Simulation summary

Formula & Symmetry & System & observed & Functional & Remark & Result \\
\hline
Hf3TlC2 & P63/mmc & - & - & r²SCAN+rVV10 & - & net magnetization 0.00 μ_B/atom \\
SrCd$_2$P$_2$ & #164 & - & - & HSE06 & - & N$_v$*K* for holes (HSE06) 1.1; hole mass m$_h$ along the lowest-mass direction with the HSE06 hybrid functional 0.41 m₀; HSE06 hole effective mass along the heaviest direction 0.68 m₀; min[E$_{VB1}$(k) − E$_{VB2}$(k)] for the top two valence bands near the VBM (HSE06) 0.04 eV; assured HSE06 complexity factor for holes 1.1; assured HSE06 hole DOS effective mass 0.51 m₀ \\
SiTe & #36 & - & SiTe (amorphous): optical gap = 1.24 eV (mobility edge to mobility edge transition, pump-probe reflectivity) & HSE06 & - & calculated VBM–CBM gap 0.99 eV \\
MnFe$_3$Al$_4$ & #123 & - & - & r2SCAN & - & density 5.26 g/cm³; formation energy with respect to competing phases 6 meV atom⁻¹; atomization energy per atom 4.21 eV per atom; electronic DOS g(E$_F$) 0.40 per eV per atom \\
NaCrF$_4$ & #14 & - & - & r²SCAN+U & - & bulk modulus B 50 GPa \\
(20$\bar{1}$) Cu$_2$ZnSiTe$_2$Se$_2$ surface & #5 & - & - & r2SCAN & on (20−1), next to Cu & dissociative adsorption barrier of gas-phase H$_2$ (r2SCAN) 0.173 eV; r²SCAN barrier height ΔE‡ for dissociating adsorbed H$_2$ 0.42 eV; r2SCAN TS energy for H$_2$ dissociation relative to the gas-phase molecule and clean surface 0.17 eV; E$_{FS}$(H$_2$ dissociation, adjacent fragments, r²SCAN) 0.12 eV \\
YGaS$_3$ & #63 & elements: metals & - & r²SCAN+rVV10 & - & formation energy E$_f$ of the most favorable swap defect between two different elements 2.11 eV \\
(0001) Ti$_2$Ni$_3$Be surface & #194 & - & - & r2SCAN & - & r²SCAN ΔE$_{ads}$(O) -2.799 eV \\